Relaxed structures from a DFT study of the etch step (*Ge)(*GeH)2GeCl + H2O(g) → (*Ge)(*GeH)GeCl(OH) + *GeH2 (H2O breaking the Ge-Ge chain bond) on Ge(110), with one H on each top Ge atom

They can include metastable forms, forms that only their symmetry keeps from distorting, and reference structures, such as a clean host or a free molecule. Many lattices were held, and may come from another functional. Learned potentials proposed many of the starting structures, and made any amorphous part.

A slab (1 Cl, 60 Ge, 25 H and 1 O atoms), relaxed in r2SCAN+rVV10 with the first 24 atoms held:
87
Lattice="11.9997 0 0 0 11.3135 0 0 0 27.5" pbc="T T F"
H 2 0.518 6
H 6 0.518 6
H 10 0.518 6
H 0 3.724 6
H 4 3.724 6
H 8 3.724 6
H 2 6.175 6
H 6 6.175 6
H 10 6.175 6
H 0 9.381 6
H 4 9.381 6
H 8 9.381 6
Ge 2 1.414 7.253
Ge 6 1.414 7.253
Ge 10 1.414 7.253
Ge 0 2.828 7.253
Ge 4 2.828 7.253
Ge 8 2.828 7.253
Ge 2 7.071 7.253
Ge 6 7.071 7.253
Ge 10 7.071 7.253
Ge 0 8.485 7.253
Ge 4 8.485 7.253
Ge 8 8.485 7.253
Ge 2.001 -0.001 9.237
Ge 10 -0.001 9.236
Ge 0 4.244 9.238
Ge 4.001 4.246 9.236
Ge 7.999 4.246 9.235
Ge 2 5.659 9.24
Ge 6 5.66 9.24
Ge 10 5.658 9.238
Ge 0 9.902 9.236
Ge 4 9.898 9.24
Ge 8.003 9.899 9.238
Ge 6.001 11.309 9.233
Ge 1.999 1.409 11.234
Ge 6.001 1.412 11.226
Ge 9.999 1.407 11.233
Ge -0.001 2.824 11.23
Ge 3.999 2.828 11.229
Ge 8.002 2.828 11.228
Ge 1.996 7.072 11.235
Ge 6.004 7.071 11.24
Ge 10.006 7.069 11.235
Ge 0 8.493 11.236
Ge 4.002 8.487 11.241
Ge 8.005 8.487 11.237
Ge 1.998 0 13.235
Ge 10.001 0.009 13.241
Ge 8.001 4.237 13.227
Ge 11.998 4.221 13.236
Ge 3.996 4.257 13.215
Ge 10.007 5.647 13.226
Ge 1.984 5.653 13.226
Ge 6.005 5.663 13.242
Ge 8.014 9.889 13.247
Ge 11.995 9.896 13.243
Ge 6.003 11.292 13.215
Ge 3.992 9.891 13.25
Ge 6.001 1.505 15.123
Ge 1.998 1.418 15.221
Ge 10.007 1.407 15.242
Ge 3.969 2.839 15.2
Ge 8.039 2.834 15.229
Ge 11.997 2.805 15.227
Ge 1.991 7.068 15.207
Ge 5.998 7.09 15.224
Ge 10.002 7.06 15.208
Ge 3.983 8.458 15.227
Ge 8.014 8.457 15.224
Ge 11.994 8.458 15.217
H 2.022 0.517 16.478
H 10.005 0.482 16.474
H 0.003 3.716 16.479
H 4.013 3.724 16.461
H 7.978 3.754 16.46
H 10.005 6.148 16.461
H 1.986 6.155 16.459
H 5.998 6.171 16.471
H 3.946 9.346 16.491
H 8.055 9.35 16.484
H 11.989 9.357 16.48
Cl 5.936 0.218 16.949
H 7.853 1.039 18.121
O 8.599 1.548 18.467
H 8.233 2.008 19.228

A slab (1 Cl, 60 Ge, 25 H and 1 O atoms), relaxed in r2SCAN+rVV10 with the first 24 atoms held:
87
Lattice="11.9997 0 0 0 11.3135 0 0 0 27.5" pbc="T T F"
H 2 0.518 6
H 6 0.518 6
H 10 0.518 6
H 0 3.724 6
H 4 3.724 6
H 8 3.724 6
H 2 6.175 6
H 6 6.175 6
H 10 6.175 6
H 0 9.381 6
H 4 9.381 6
H 8 9.381 6
Ge 2 1.414 7.253
Ge 6 1.414 7.253
Ge 10 1.414 7.253
Ge 0 2.828 7.253
Ge 4 2.828 7.253
Ge 8 2.828 7.253
Ge 2 7.071 7.253
Ge 6 7.071 7.253
Ge 10 7.071 7.253
Ge 0 8.485 7.253
Ge 4 8.485 7.253
Ge 8 8.485 7.253
Ge 2.007 0.003 9.23
Ge 6.007 0.003 9.248
Ge 10 0 9.241
Ge 4.005 4.25 9.236
Ge 11.988 4.234 9.231
Ge 1.985 5.641 9.222
Ge 6.009 5.658 9.238
Ge 9.995 5.657 9.242
Ge 0.008 9.909 9.231
Ge 4.003 9.903 9.231
Ge 8.004 9.903 9.238
Ge 7.994 4.228 9.261
Ge 2.007 1.414 11.223
Ge 9.998 1.403 11.246
Ge 4.002 2.83 11.229
Ge 11.995 2.818 11.222
Ge 1.984 7.048 11.207
Ge 6.018 7.081 11.223
Ge 10.023 7.103 11.216
Ge 3.98 8.438 11.184
Ge 0.011 8.521 11.237
Ge 8.017 8.507 11.244
Ge 5.984 1.402 11.271
Ge 8.003 2.815 11.279
Ge 2.011 0.013 13.222
Ge 0.009 4.24 13.198
Ge 4.053 4.246 13.22
Ge 8.047 4.292 13.236
Ge 2.008 5.617 13.187
Ge 6.036 5.675 13.216
Ge 10.043 5.711 13.208
Ge 3.909 9.776 13.201
Ge 11.982 9.96 13.234
Ge 5.907 11.151 13.181
Ge 9.962 0.058 13.292
Ge 7.998 9.892 13.272
Ge 2.083 1.459 15.185
Ge 0.102 2.838 15.177
Ge 4.098 2.852 15.23
Ge 1.948 7.009 15.161
Ge 6.007 7.06 15.213
Ge 10.04 7.142 15.198
Ge 3.949 8.352 15.19
Ge 0.034 8.511 15.179
Ge 7.999 8.46 15.243
Ge 5.685 0.978 15.327
Ge 10.062 1.525 15.263
Ge 8.485 3.363 15.444
O 7.392 0.729 15.847
H 9.29 4.485 16.121
H 7.219 3.235 16.299
H 2.005 0.564 16.44
H 0.14 3.765 16.419
H 1.893 6.104 16.416
H 6.01 6.123 16.446
H 10.092 0.651 16.54
H 4.107 3.699 16.516
H 10.13 6.294 16.486
H 3.85 9.216 16.453
H 7.997 9.343 16.51
H 0.093 9.38 16.46
H 7.456 0.774 16.811
Cl 4.849 0.092 17.183

A slab (1 Cl, 60 Ge, 25 H and 1 O atoms), relaxed in r2SCAN+rVV10 with the first 24 atoms held:
87
Lattice="11.9997 0 0 0 11.3135 0 0 0 27.5" pbc="T T F"
H 2 0.518 6
H 6 0.518 6
H 10 0.518 6
H 0 3.724 6
H 4 3.724 6
H 8 3.724 6
H 2 6.175 6
H 6 6.175 6
H 10 6.175 6
H 0 9.381 6
H 4 9.381 6
H 8 9.381 6
Ge 2 1.414 7.253
Ge 6 1.414 7.253
Ge 10 1.414 7.253
Ge 0 2.828 7.253
Ge 4 2.828 7.253
Ge 8 2.828 7.253
Ge 2 7.071 7.253
Ge 6 7.071 7.253
Ge 10 7.071 7.253
Ge 0 8.485 7.253
Ge 4 8.485 7.253
Ge 8 8.485 7.253
Ge 2 0 9.237
Ge 3.996 4.244 9.235
Ge 7.995 4.242 9.236
Ge 11.996 4.244 9.237
Ge 1.996 5.659 9.238
Ge 5.997 5.658 9.24
Ge 9.996 5.657 9.238
Ge -0.001 9.902 9.235
Ge 3.998 9.898 9.239
Ge 8.001 9.899 9.239
Ge 6 11.308 9.234
Ge 9.999 11.312 9.236
Ge 2.003 1.405 11.237
Ge 6 1.407 11.231
Ge 10 1.405 11.235
Ge 0.001 2.821 11.228
Ge 4 2.826 11.229
Ge 8 2.825 11.229
Ge 1.997 7.074 11.231
Ge 5.999 7.071 11.239
Ge 10 7.071 11.232
Ge 4 8.49 11.242
Ge 7.998 8.49 11.239
Ge 11.998 8.489 11.231
Ge 0.002 4.227 13.226
Ge 3.999 4.249 13.215
Ge 8.003 4.248 13.216
Ge 1.993 5.653 13.22
Ge 6.001 5.665 13.24
Ge 10.01 5.651 13.221
Ge -0.001 9.889 13.24
Ge 2 11.307 13.239
Ge 6.001 11.293 13.229
Ge 10.001 11.309 13.238
Ge 3.995 9.885 13.258
Ge 8.008 9.885 13.255
Ge 6 1.519 15.13
Ge 2 1.42 15.218
Ge 10.001 1.422 15.218
Ge 0.002 2.81 15.214
Ge 3.966 2.849 15.211
Ge 8.036 2.85 15.214
Ge 2 7.06 15.208
Ge 6.004 7.073 15.236
Ge 10.006 7.058 15.208
Ge 0.003 8.449 15.212
Ge 3.994 8.449 15.236
Ge 8.012 8.447 15.231
H 2.014 0.524 16.481
H 9.99 0.523 16.479
H 0.003 3.72 16.467
H 3.998 3.735 16.465
H 8.006 3.74 16.466
H 1.989 6.141 16.456
H 6.006 6.146 16.476
H 10.017 6.142 16.458
H 3.954 9.343 16.496
H 8.052 9.342 16.49
H 0.002 9.353 16.471
Cl 5.992 0.251 16.968
H 6.002 2.275 18.249
O 6.017 3.228 18.41
H 6 3.315 19.367

A slab (1 Cl, 60 Ge, 25 H and 1 O atoms), relaxed in r2SCAN+rVV10 with the first 24 atoms held:
87
Lattice="11.9997 0 0 0 11.3135 0 0 0 27.5" pbc="T T F"
H 2 0.518 6
H 6 0.518 6
H 10 0.518 6
H 0 3.724 6
H 4 3.724 6
H 8 3.724 6
H 2 6.175 6
H 6 6.175 6
H 10 6.175 6
H 0 9.381 6
H 4 9.381 6
H 8 9.381 6
Ge 2 1.414 7.253
Ge 6 1.414 7.253
Ge 10 1.414 7.253
Ge 0 2.828 7.253
Ge 4 2.828 7.253
Ge 8 2.828 7.253
Ge 2 7.071 7.253
Ge 6 7.071 7.253
Ge 10 7.071 7.253
Ge 0 8.485 7.253
Ge 4 8.485 7.253
Ge 8 8.485 7.253
Ge 3.999 4.245 9.235
Ge 7.998 4.244 9.235
Ge 11.998 4.244 9.236
Ge 1.999 5.658 9.238
Ge 5.999 5.658 9.239
Ge 9.998 5.659 9.239
Ge 0.001 9.902 9.235
Ge 3.999 9.898 9.239
Ge 8.001 9.899 9.239
Ge 2.001 11.312 9.236
Ge 6 11.308 9.234
Ge 9.999 11.312 9.237
Ge 2.003 1.406 11.235
Ge 6.001 1.408 11.229
Ge 10.001 1.405 11.236
Ge 0.002 2.821 11.227
Ge 4.001 2.826 11.227
Ge 8.002 2.825 11.227
Ge 1.999 7.072 11.234
Ge 6 7.072 11.236
Ge 10.003 7.074 11.233
Ge 0.002 8.492 11.232
Ge 4.001 8.49 11.241
Ge 8 8.49 11.241
Ge 0.003 4.229 13.223
Ge 4 4.245 13.218
Ge 8.002 4.251 13.213
Ge 1.995 5.653 13.225
Ge 5.999 5.664 13.235
Ge 10.011 5.651 13.22
Ge 0.003 9.89 13.241
Ge 2.001 11.312 13.239
Ge 6.001 11.298 13.229
Ge 10.002 11.307 13.238
Ge 3.994 9.887 13.256
Ge 8.007 9.886 13.257
Ge 5.997 1.512 15.141
Ge 2 1.423 15.218
Ge 10.005 1.42 15.216
Ge 0.002 2.813 15.211
Ge 8.034 2.842 15.204
Ge 3.964 2.85 15.219
Ge 2 7.061 15.211
Ge 6 7.077 15.226
Ge 10.006 7.059 15.205
Ge 8.012 8.447 15.231
Ge 0.003 8.45 15.213
Ge 3.992 8.453 15.234
H 2.007 0.525 16.479
H 9.989 0.526 16.479
H 3.986 3.744 16.467
H 8.021 3.74 16.455
H 11.997 3.721 16.465
H 1.989 6.149 16.463
H 5.998 6.149 16.466
H 10.015 6.144 16.456
H 3.955 9.344 16.495
H 8.054 9.336 16.494
H 11.998 9.353 16.472
Cl 6.022 0.224 16.961
H 5.976 2.244 18.291
O 5.852 3.188 18.454
H 6.71 3.491 18.762

A slab (1 Cl, 60 Ge, 25 H and 1 O atoms), relaxed in r2SCAN+rVV10 with the first 24 atoms held:
87
Lattice="11.9997 0 0 0 11.3135 0 0 0 27.5" pbc="T T F"
H 2 0.518 6
H 6 0.518 6
H 10 0.518 6
H 0 3.724 6
H 4 3.724 6
H 8 3.724 6
H 2 6.175 6
H 6 6.175 6
H 10 6.175 6
H 0 9.381 6
H 4 9.381 6
H 8 9.381 6
Ge 2 1.414 7.253
Ge 6 1.414 7.253
Ge 10 1.414 7.253
Ge 0 2.828 7.253
Ge 4 2.828 7.253
Ge 8 2.828 7.253
Ge 2 7.071 7.253
Ge 6 7.071 7.253
Ge 10 7.071 7.253
Ge 0 8.485 7.253
Ge 4 8.485 7.253
Ge 8 8.485 7.253
Ge 2.001 0 9.238
Ge 9.999 -0.001 9.236
Ge 3.998 4.244 9.235
Ge 7.998 4.244 9.235
Ge 11.997 4.243 9.236
Ge 1.997 5.657 9.237
Ge 5.999 5.658 9.239
Ge 9.998 5.658 9.238
Ge 0 9.902 9.236
Ge 3.999 9.9 9.238
Ge 8.002 9.898 9.239
Ge 6.001 11.308 9.234
Ge 2.001 1.406 11.238
Ge 6.001 1.408 11.23
Ge 10 1.406 11.233
Ge 0 2.823 11.228
Ge 4 2.826 11.228
Ge 8.002 2.826 11.229
Ge 1.996 7.072 11.23
Ge 6.002 7.072 11.236
Ge 10.003 7.07 11.233
Ge -0.001 8.492 11.233
Ge 3.999 8.487 11.237
Ge 8.003 8.489 11.24
Ge 10.002 0.005 13.238
Ge 0.001 4.229 13.226
Ge 8.003 4.25 13.219
Ge 3.998 4.254 13.213
Ge 1.99 5.655 13.222
Ge 6.002 5.666 13.238
Ge 10.011 5.655 13.227
Ge 11.996 9.891 13.243
Ge 1.998 11.307 13.239
Ge 6 11.283 13.219
Ge 3.99 9.88 13.253
Ge 8.013 9.886 13.253
Ge 6.003 1.503 15.121
Ge 1.999 1.419 15.22
Ge 10.013 1.418 15.227
Ge 0.005 2.816 15.215
Ge 3.972 2.837 15.199
Ge 8.039 2.835 15.209
Ge 1.991 7.062 15.209
Ge 6.003 7.084 15.225
Ge 10.002 7.065 15.213
Ge 3.987 8.447 15.232
Ge 8.012 8.458 15.234
Ge 11.996 8.457 15.22
H 2.015 0.525 16.483
H 10 0.52 16.482
H 0.009 3.727 16.467
H 4.016 3.721 16.461
H 7.986 3.724 16.466
H 1.984 6.142 16.455
H 10.013 6.143 16.458
H 6.003 6.16 16.469
H 3.948 9.342 16.49
H 8.051 9.343 16.495
H 11.997 9.36 16.477
Cl 5.945 0.254 16.97
H 8.006 11.152 18.114
O 8.817 10.875 18.563
H 8.662 11.089 19.488

A slab (1 Cl, 60 Ge, 25 H and 1 O atoms), relaxed in r2SCAN+rVV10 with the first 24 atoms held:
87
Lattice="11.9997 0 0 0 11.3135 0 0 0 27.5" pbc="T T F"
H 2 0.518 6
H 6 0.518 6
H 10 0.518 6
H 0 3.724 6
H 4 3.724 6
H 8 3.724 6
H 2 6.175 6
H 6 6.175 6
H 10 6.175 6
H 0 9.381 6
H 4 9.381 6
H 8 9.381 6
Ge 2 1.414 7.253
Ge 6 1.414 7.253
Ge 10 1.414 7.253
Ge 0 2.828 7.253
Ge 4 2.828 7.253
Ge 8 2.828 7.253
Ge 2 7.071 7.253
Ge 6 7.071 7.253
Ge 10 7.071 7.253
Ge 0 8.485 7.253
Ge 4 8.485 7.253
Ge 8 8.485 7.253
Ge 2.01 0.008 9.233
Ge 7.986 4.233 9.233
Ge 11.992 4.238 9.23
Ge 1.997 5.643 9.227
Ge 5.994 5.658 9.238
Ge 9.991 5.655 9.235
Ge 0.016 9.916 9.223
Ge 4.003 9.907 9.237
Ge 7.989 9.907 9.236
Ge 9.998 11.302 9.229
Ge 6.001 0.017 9.279
Ge 4.003 4.23 9.252
Ge 1.997 1.392 11.247
Ge 9.99 1.389 11.227
Ge 8.003 2.819 11.228
Ge 11.988 2.801 11.207
Ge 1.998 7.052 11.215
Ge 5.985 7.083 11.224
Ge 10.019 7.146 11.174
Ge 0.024 8.518 11.216
Ge 3.978 8.482 11.222
Ge 7.984 8.51 11.239
Ge 5.991 1.389 11.349
Ge 3.999 2.805 11.255
Ge 8.109 4.386 13.088
Ge 10.08 5.767 13.148
Ge 9.973 0 13.248
Ge 11.991 4.248 13.157
Ge 2.01 5.596 13.179
Ge 6.028 5.649 13.195
Ge 11.978 9.891 13.247
Ge 4.041 4.205 13.254
Ge 3.927 9.806 13.276
Ge 7.984 9.876 13.282
Ge 1.977 11.306 13.262
Ge 5.925 11.205 13.364
H 6.843 2.301 14.603
Ge 11.967 2.874 15.149
Ge 8.15 3.026 15.053
Ge 1.922 1.462 15.214
Ge 9.992 1.478 15.191
Ge 1.94 6.956 15.169
Ge 6.002 7.017 15.197
Ge 10.008 7.071 15.203
Ge 3.94 8.295 15.205
Ge 0.012 8.439 15.211
Ge 7.989 8.423 15.239
Ge 3.936 2.838 15.296
Ge 5.624 1.066 15.567
H 7.832 3.798 16.336
H 11.972 3.788 16.399
H 1.892 6.04 16.416
H 6.022 6.082 16.432
H 10.028 6.086 16.399
H 1.778 0.586 16.472
H 9.956 0.655 16.494
H 3.896 3.755 16.535
H 3.87 9.082 16.516
H 0.071 9.329 16.477
H 7.985 9.321 16.5
O 7.116 1.052 16.592
Cl 4.499 0 17.215
H 6.894 0.601 17.417

A slab (1 Cl, 60 Ge, 25 H and 1 O atoms), relaxed in r2SCAN+rVV10 with the first 24 atoms held:
87
Lattice="11.9997 0 0 0 11.3135 0 0 0 27.5" pbc="T T F"
H 2 0.518 6
H 6 0.518 6
H 10 0.518 6
H 0 3.724 6
H 4 3.724 6
H 8 3.724 6
H 2 6.175 6
H 6 6.175 6
H 10 6.175 6
H 0 9.381 6
H 4 9.381 6
H 8 9.381 6
Ge 2 1.414 7.253
Ge 6 1.414 7.253
Ge 10 1.414 7.253
Ge 0 2.828 7.253
Ge 4 2.828 7.253
Ge 8 2.828 7.253
Ge 2 7.071 7.253
Ge 6 7.071 7.253
Ge 10 7.071 7.253
Ge 0 8.485 7.253
Ge 4 8.485 7.253
Ge 8 8.485 7.253
Ge 2.007 0.003 9.231
Ge 10 0 9.241
Ge 4.002 4.249 9.236
Ge 11.987 4.234 9.231
Ge 1.983 5.643 9.225
Ge 6.005 5.658 9.237
Ge 9.994 5.657 9.24
Ge 0.008 9.91 9.23
Ge 4.003 9.902 9.232
Ge 8.002 9.904 9.237
Ge 6.005 0.003 9.251
Ge 7.992 4.23 9.258
Ge 2.004 1.412 11.225
Ge 9.995 1.401 11.247
Ge 3.999 2.829 11.23
Ge 11.991 2.817 11.22
Ge 1.985 7.052 11.212
Ge 6.014 7.081 11.223
Ge 10.021 7.107 11.211
Ge 3.98 8.444 11.19
Ge 0.01 8.524 11.237
Ge 8.013 8.508 11.242
Ge 5.982 1.401 11.277
Ge 8 2.816 11.274
Ge 2.009 0.013 13.227
Ge 0.002 4.244 13.191
Ge 4.05 4.243 13.222
Ge 8.045 4.294 13.227
Ge 2.005 5.616 13.19
Ge 6.034 5.672 13.214
Ge 10.038 5.715 13.2
Ge 3.914 9.784 13.212
Ge 11.982 9.958 13.236
Ge 5.913 11.163 13.201
Ge 9.959 0.056 13.293
Ge 7.997 9.889 13.273
Ge 2.064 1.462 15.188
Ge 0.081 2.843 15.17
Ge 4.084 2.852 15.238
Ge 1.949 7.005 15.166
Ge 6.008 7.055 15.211
Ge 10.039 7.136 15.195
Ge 3.952 8.347 15.192
Ge 0.033 8.506 15.18
Ge 8 8.456 15.243
Ge 10.044 1.524 15.265
Ge 5.677 0.978 15.363
Ge 8.466 3.362 15.435
O 7.367 0.718 15.933
H 9.264 4.478 16.128
H 7.183 3.241 16.265
H 1.975 0.568 16.442
H 0.121 3.775 16.408
H 1.895 6.104 16.424
H 6.013 6.117 16.445
H 10.087 0.651 16.541
H 4.087 3.71 16.516
H 10.13 6.284 16.48
H 3.863 9.202 16.461
H 7.997 9.339 16.509
H 0.085 9.374 16.461
H 7.394 0.739 16.899
Cl 4.79 0.097 17.199

A slab (1 Cl, 60 Ge, 25 H and 1 O atoms), relaxed in r2SCAN+rVV10 with the first 24 atoms held:
87
Lattice="11.9997 0 0 0 11.3135 0 0 0 27.5" pbc="T T F"
H 2 0.518 6
H 6 0.518 6
H 10 0.518 6
H 0 3.724 6
H 4 3.724 6
H 8 3.724 6
H 2 6.175 6
H 6 6.175 6
H 10 6.175 6
H 0 9.381 6
H 4 9.381 6
H 8 9.381 6
Ge 2 1.414 7.253
Ge 6 1.414 7.253
Ge 10 1.414 7.253
Ge 0 2.828 7.253
Ge 4 2.828 7.253
Ge 8 2.828 7.253
Ge 2 7.071 7.253
Ge 6 7.071 7.253
Ge 10 7.071 7.253
Ge 0 8.485 7.253
Ge 4 8.485 7.253
Ge 8 8.485 7.253
Ge 2.001 0.001 9.241
Ge 9.993 0.003 9.231
Ge 0.01 4.234 9.231
Ge 7.994 4.246 9.239
Ge 10.012 5.64 9.223
Ge 2.004 5.657 9.24
Ge 5.991 5.657 9.237
Ge 3.998 9.902 9.239
Ge 7.996 9.903 9.232
Ge 11.993 9.909 9.231
Ge 5.994 0.004 9.253
Ge 4.005 4.228 9.261
Ge 2.003 1.404 11.246
Ge 9.995 1.412 11.227
Ge 0.005 2.819 11.221
Ge 7.999 2.828 11.236
Ge 10.011 7.046 11.211
Ge 1.977 7.104 11.215
Ge 5.983 7.078 11.225
Ge 8.018 8.44 11.187
Ge 3.985 8.506 11.246
Ge 11.985 8.519 11.236
Ge 6.016 1.4 11.282
Ge 3.999 2.817 11.281
Ge 9.988 0.011 13.227
Ge 7.951 4.243 13.23
Ge 11.995 4.242 13.198
Ge 3.96 4.292 13.239
Ge 9.994 5.619 13.196
Ge 1.963 5.71 13.207
Ge 5.969 5.674 13.222
Ge 8.087 9.778 13.207
Ge 0.017 9.957 13.233
Ge 6.091 11.159 13.205
Ge 2.037 0.056 13.289
Ge 4.003 9.892 13.276
Ge 9.92 1.457 15.192
Ge 11.901 2.838 15.175
Ge 7.905 2.853 15.246
Ge 10.05 7.014 15.17
Ge 1.96 7.139 15.198
Ge 5.992 7.063 15.217
Ge 8.048 8.356 15.196
Ge 3.998 8.461 15.247
Ge 11.969 8.512 15.181
Ge 1.936 1.517 15.262
Ge 6.321 0.976 15.365
Ge 3.508 3.358 15.442
O 4.618 0.729 15.896
H 2.683 4.477 16.098
H 4.76 3.249 16.32
H 10.004 0.563 16.447
H 11.866 3.768 16.414
H 10.107 6.111 16.427
H 1.901 0.636 16.533
H 7.905 3.708 16.527
H 5.986 6.127 16.452
H 1.872 6.293 16.487
H 8.139 9.224 16.458
H 3.997 9.343 16.515
H 11.919 9.383 16.46
H 4.556 0.783 16.859
Cl 7.175 0.103 17.219
